At the DFT (PBEsol) level, S on the Ni site at the CSL interface between Si-terminated NiSi2(111) and Si-terminated 3C-SiC(111) (1 solute per 1.13 nm², 9:13 surface unit cell match, twist angle 13.9°, SiC strain 2.9% and 2.9%) (remark: the same calculation in r2SCAN missed its lab check; an idealized interface, with no sites tried inside the SiC; the conductor would break within itself first; includes a transfer of charge that parted faces wouldn't have) shows a Rice-Wang change in the work of separation per solute atom (negative if embrittling) (solute on the SiC fracture surface) of -2.36 eV.

At the DFT (r2SCAN) level, Cl on the Ir site at the coincidence interface between IrAl(110) and O-terminated α-quartz SiO2(0001) (1 solute per 1.27 nm², 10:6 surface unit cell match, twist angle 0°, SiO2 strain 1.4% and -0.6%) (remark: this method missed its lab check; an idealized interface, with no sites tried inside the SiO2; the partner has distorted; the host has moments that may be an artifact; the fracture surfaces are metastable; a lower, rearranged form isn't counted; the conductor would break within itself first; the bare oxygen-rich face may have a lower form) shows a Rice-Wang change in the work of separation per solute atom (negative if embrittling) (solute on the IrAl fracture surface) of -1.98 eV and a change in the work of separation per area (solute on the IrAl fracture surface) of -0.25 J/m².

At the RPBE level, Hf at the coincidence interface of Mo(110) with O-terminated α-quartz SiO2(0001) (one solute atom per 1.19 nm², matched at 17:6 surface cells, rotated by 4.7°, SiO2 strained by -0.9% and -4.3%) (remark: the same calculation in r2SCAN missed its lab check; an idealized interface, with no sites tried inside the SiO2; the partner has distorted; the conductor would break within itself first; the fracture surfaces are metastable; the bare oxygen-rich face may have a lower form) shows a Rice-Wang change in the work of separation per solute atom (negative if embrittling) (solute on the Mo fracture surface) of 0.73 eV.

According to RPBE, Co substituting for Ti at the (131) twin boundary in C54 TiSi2 (one solute atom per 0.73 nm², with a the shortest axis and c the longest) (remark: not checked against measurements) has a Rice-Wang change in the work of separation per solute atom (negative if embrittling) (solute left where the cleavage finds it) of -0.31 eV.

According to DFT (r2SCAN), Ru at the coincidence-site interface formed by Mo(110) and 3C-SiC(111) with Si termination (1 solute per 0.84 nm², 6:5 surface unit cell match, twist angle 19.5°, SiC strain 2.3% and 0.2%) (remark: this method missed its lab check; an idealized interface, with no sites tried inside the SiC) has a Rice-Wang change in the work of separation per solute atom (negative if embrittling) (solute on the Mo fracture surface) of -0.21 eV and a change in the work of separation per area (solute on the Mo fracture surface) of -0.04 J/m².

At the DFT (r2SCAN) level, W on the Si site at the Σ11 (113)[1-10] symmetric tilt grain boundary in fluorite NiSi2 (solute coverage of one atom per 0.72 nm²) (remark: not checked against measurements; the cut leaves faces that lie above the crystal's plain ones) shows a Rice-Wang change in the work of separation per solute atom (negative if embrittling) (solute at its most stable site on either fracture surface) of 1.35 eV, a change in the work of separation per area (solute at its most stable site on either fracture surface) of 0.30 J/m² and a free-surface segregation energy from its most stable form, off the lattice sites beside an empty Si site, in bulk NiSi2 (negative if bound) (solute at its most stable site on either fracture surface) of 0.60 eV.

At the RPBE level, Zn at the Rh(111)/3C-SiC(111) coincidence interface with Si-terminated SiC (1 solute per 0.75 nm², 4:3 surface unit cell match, twist angle 30°, SiC strain 0.7% and 0.7%) (remark: the same calculation in r2SCAN missed its lab check; an idealized interface, with no sites tried inside the SiC; the conductor would break within itself first; includes a transfer of charge that parted faces wouldn't have) shows a Rice-Wang change in the work of separation per solute atom (negative if embrittling) (solute on the SiC fracture surface) of -0.42 eV.

According to RPBE, fcc Cu symmetric tilt Σ5 (310)/[001] GB with Ca solute (solute coverage of one atom per 0.81 nm²) (remark: only its sign in r2SCAN was checked against measurements) has a Rice-Wang change in the work of separation per solute atom (negative if embrittling) (solute left where the cleavage finds it) of -0.34 eV.